First-principles data

Crystal & Symmetry & expt. & Functional & Result \\
\hline
La2ZnScSe5 & Cmc21, No. 36 & - & DFT (r2SCAN) & calculated band gap 0.00 eV \\
Ba2ZnCoO2Te2 & P3m1, No. 156 & - & r2SCAN+rVV10 & electrons per atom (filled shells, O 2p) 5.3; band centre from the valence band top (filled shells, O 2p) -2.68 eV; electrons per atom (filled shells, Te 5s) 1.8; band centre from the valence band top (filled shells, Te 5s) -10.89 eV; electrons per atom (filled shells, Te 5p) 5.1; band centre from the valence band top (filled shells, Te 5p) -2.40 eV \\
CaTi(SO4)3 & R3c, No. 161 & - & DFT (r2SCAN) & shear modulus 24.7 GPa; Young's modulus 65.5 GPa; Poisson ratio 0.33; density 2.52 g/cm³; hydrostatic bulk modulus 60.2 GPa; universal anisotropy index 5.8 \\
(H3O)K2UO2(C2O4)2(HSeO3)·H2O & P-1, No. 2 & - & r2SCAN+U & mean Bader charge (K) 0.90 e; mean Bader charge (U) 3.11 e; mean Bader charge (H) 0.65 e; mean Bader charge (C) 1.75 e; mean Bader charge (O) -1.19 e; mean Bader charge (Se) 2.09 e \\
BiN2F3 & P21/m, No. 11 & - & r2SCAN+rVV10 & bulk modulus 12 GPa \\
Sr3Sc2HfAs6 & C2/m & - & r2SCAN+rVV10 & colour CIELAB (L*) 65; colour CIELAB (a*) -2; colour CIELAB (b*) 5; colour CIELAB (C*) 5 \\
C12H12CoN10O2 & P21/c, No. 14 & - & r2SCAN+rVV10 shifted to the HSE06 gap & refractive index at 589 nm (at 32° from c) 1.49; refractive index at 589 nm (along b) 1.89; refractive index at 589 nm (at 23° from a) 1.95 \\
BaAl3Ge & I4mm, No. 107 & - & DFT (r2SCAN) & absorption of a small sphere in water (400 to 700 nm) 11 μm²/μm³; absorption of a small sphere in water (700 to 1350 nm) 4.4 μm²/μm³ \\
CaZn(AsO4)(OH) & P212121 & - & DFT (r2SCAN) & mean Bader basin volume (Ca) 12.0 Å³; mean Bader basin volume (Zn) 8.7 Å³; mean Bader basin volume (H) 1.5 Å³; mean Bader basin volume (As) 7.7 Å³; mean Bader basin volume (O) 14.1 Å³ \\
rock-salt EuS & Fm-3m & bulk modulus = 61 GPa (cubic) & r2SCAN+rVV10 & log moment slope with log volume 0.05; hydrostatic bulk modulus 56.9 GPa \\
Mn15O28 & P-1, No. 2 & - & r2SCAN+U shifted to the HSE06 gap & calculated onset above band gap 0.00 eV; onset of direct absorption at 10 per μm 2.05 eV; efficiency of an ideal solar cell 0.5 μm thick by direct absorption 22.7 % \\
BaMg2InSi & I4mm & - & DFT (r2SCAN) & field gradient Vzz (Si) 2.45 ×10²¹ V/m²; field gradient's asymmetry (Si) 0.00 \\
Ag2Bi2O2SeS & P4mm, No. 99 & - & r2SCAN+SOC & valence spin splitting 73 meV; conduction spin splitting 0.00 meV; conduction spin splitting coefficient α 0.14 eV Å \\
Y2NiPtAl4 & Amm2 & - & DFT (r2SCAN) & field gradient Vzz (Ni) 2.79 ×10²¹ V/m²; field gradient's asymmetry (Ni) 0.19; quadrupole coupling size (Ni) 10.9 MHz; highest NQR line (Ni) 5.50 MHz \\
CaScCo4 & F-43m, No. 216 & - & DFT (r2SCAN) & absorption of a small sphere in water (400 to 700 nm) 17 μm²/μm³; absorption of a small sphere in water (700 to 1350 nm) 3.9 μm²/μm³ \\
LaAg3Al2 & P6/mmm, No. 191 & - & DFT (r2SCAN) & resistivity times mean free path along worst axis 16.8 ×10⁻¹⁶ Ω m² \\
BaPtIn3 & I4mm, No. 107 & - & DFT (r2SCAN) & nearest neighbours (Pt–In) 2.68 Å; nearest neighbours (Ba–In) 3.60 Å \\
AgAu6Zn5 & Cmmm & - & DFT (r2SCAN) & calculated band gap with spin-orbit coupling 0.00 eV \\
Cs3PuSb2Te6 & C2/m, No. 12 & - & r2SCAN+rVV10 & nearest neighbours (Sb–Te) 3.10 Å; nearest neighbours (Pu–Te) 3.15 Å; nearest neighbours (Cs–Te) 3.77 Å \\
La2PdZn3Al4 & P-4m2 & - & DFT (r2SCAN) & bulk modulus 83 GPa \\
Sc4Ni3Ir & Pmmm, No. 47 & - & DFT (r2SCAN) & permittivity at 633 nm (ε1) -2.2; permittivity at 633 nm (ε2) 7.8 \\
Ba3ZnGa2 & Cmmm, No. 65 & - & DFT (r2SCAN) & absorption of a small sphere in water (400 to 700 nm) 34 μm²/μm³; absorption of a small sphere in water (700 to 1350 nm) 6.0 μm²/μm³ \\
Na2ScPuO6 & R-3, No. 148 & - & r2SCAN+U & electrons per atom (filled shells, Sc 3d) 1.2; band centre from the valence band top (filled shells, Sc 3d) -2.45 eV; electrons per atom (filled shells, Pu 6d) 1.7; band centre from the valence band top (filled shells, Pu 6d) -3.17 eV; electrons per atom (filled shells, Pu 5f) 4.7; band centre from the valence band top (filled shells, Pu 5f) -1.83 eV \\
Y4MgCo & F-43m, No. 216 & - & DFT (r2SCAN) & states at the Fermi level per eV per atom of its element (Y 4d) 0.92; states at the Fermi level per eV per atom of its element (Co 3d) 0.39 \\
C5H5N5 & P21/c, No. 14 & - & r2SCAN+rVV10 & hole mass (along c) 2.8 m_e; hole mass (along b) 4.2 m_e \\
La2IrCu2 & C2/m, No. 12 & - & DFT (r2SCAN) & electrons per atom (filled shells, Cu 3d) 9.7; band centre from the Fermi level (filled shells, Cu 3d) -3.00 eV \\
La2CuGe3 & Fmmm, No. 69 & - & DFT (r2SCAN) & states at the Fermi level 0.32 per eV per atom \\
HoCo2In & Pmma, No. 51 & - & DFT (r2SCAN) & states at the Fermi level per eV per atom of its element (Ho 5d) 0.52; states at the Fermi level per eV per atom of its element (Co 3d) 0.61; states at the Fermi level per eV per atom of its element (In 5s) 0.021; states at the Fermi level per eV per atom of its element (In 5p) 0.22 \\
CrSiO3 & C2/c, No. 15 & - & r2SCAN+U & volume 11.5 Å³ per atom \\
Ti3Co2Al & P4/mmm, No. 123 & - & r2SCAN+SOC & orbital moments (spins along c, Co) 0.041 μB; orbital moments (spins along a, Co) 0.042 μB \\
Sr3GeN & Pm-3m, No. 221 & - & r2SCAN+rVV10 & reflectance (450 nm) 27 %; reflectance (550 nm) 20 %; reflectance (633 nm) 14 %; reflectance (650 nm) 12 % \\
NiSnTe4 & P2/m & - & r2SCAN+rVV10 & unscreened plasma energy of free electrons 3.49 eV; least unscreened plasma energy over polarisations 2.69 eV; lowest plasmon 16.88 eV; plasmonic quality −ε1/ε2 at 633 nm 0.26; sunlight absorbed by an opaque piece 39 %; daylight through a 10 nm film 24 % \\